Computed values

TaI₃F₆ (space group P1) by HSE06 => calculated direct gap Eg^dir 2.34 eV
CsRbHfO₃ (space group Cmcm) by HSE06 => calculated direct gap Eg^dir 4.96 eV
AgGaSiSe₄ (space group Pc) by HSE06 => calculated direct gap Eg^dir 2.77 eV
alpha-YSF (space group P4/nmm) by HSE06 => calculated direct gap Eg^dir 2.23 eV